Computed values

Crystal & Space group & Theory & Formation energy [eV/atom] \\
\hline
Mg3Zn3Se5Te & P3m1 & GGA-PBEsol & -0.9 \\